Computed values

## tetragonal YMn₂Pd₉ (space group P4/mmm)
DFT (r2SCAN) results
enthalpy of formation: -0.5 eV/atom

## tetragonal SrAuAl₆ (space group P4/mmm)
OFR2 results
enthalpy of formation: -0.3 eV/atom

## AgRhS2 (space group P21/m)
DFT (r2SCAN) results
enthalpy of formation: -0.5 eV/atom

## hexagonal RbZnBi (space group P6₃/mmc)
r2SCAN+rVV10 results
enthalpy of formation: -0.4 eV/atom

## cubic Co₂AlSi (space group Fm-3m)
DFT (r2SCAN) results
enthalpy of formation: -0.5 eV/atom

## rhombohedral KYO₂ (space group R-3m)
DFT (r2SCAN) results
enthalpy of formation: -3.0 eV/atom

## cubic TiW₇ (space group Im-3m)
DFT (r2SCAN) results
enthalpy of formation: -0.1 eV/atom

## chalcopyrite CuAlS₂
r2SCAN+rVV10 results
enthalpy of formation: -1.0 eV/atom

## tetragonal CaB₄ (space group P4/mbm)
DFT (r2SCAN) results
enthalpy of formation: -0.5 eV/atom

## TlSr2CaCu2O7 (space group P4/mmm)
DFT (r2SCAN) results
enthalpy of formation: -1.9 eV/atom

## cubic CaIn₃ (space group Pm-3m)
DFT (r2SCAN) results
enthalpy of formation: -0.4 eV/atom

## monoclinic YZr₄N₄ (space group C2/m)
DFT (r2SCAN) results
enthalpy of formation: -1.7 eV/atom

## rhombohedral Cu₂Cd₃P₁₀ (space group R3m)
DFT (r2SCAN) results
enthalpy of formation: -0.2 eV/atom

## orthorhombic V₆Mo₅Ir (space group Immm)
DFT (r2SCAN) results
enthalpy of formation: -0.3 eV/atom

## tetragonal Fe₂MnAl (space group I4/mmm)
DFT (r2SCAN) results
enthalpy of formation: -0.1 eV/atom

## (S8)3(AsI3) (space group R3m)
DFT (r2SCAN) results
enthalpy of formation: 0.0 eV/atom

## tetragonal MnCo₅Ga₂ (space group I4/mmm)
DFT (r2SCAN) results
enthalpy of formation: -0.1 eV/atom

## ScSbTe3 (space group R3m)
r2SCAN+rVV10 results
enthalpy of formation: -0.8 eV/atom

## La12Co6Cu (space group Im-3)
DFT (r2SCAN) results
enthalpy of formation: 0.0 eV/atom

## monoclinic In₂GeBi₂ (space group C2/m)
r2SCAN+rVV10 results
enthalpy of formation: 0.1 eV/atom

## orthorhombic SnTe (space group Cmcm)
r2SCAN+rVV10 results
enthalpy of formation: -0.3 eV/atom
observed: SnTe (NaCl structure (B1), Fm-3m): formation enthalpy -61.2 kJ/mol (298 K)

## Ti2NbB4 (space group Imm2)
DFT (r2SCAN) results
enthalpy of formation: -1.0 eV/atom

## La2NiCoO6 (space group P21/c)
hybrid DFT (HSE06) results
enthalpy of formation: -2.4 eV/atom

## La5Mo4O16 (space group P1)
r2SCAN+U results
enthalpy of formation: -3.0 eV/atom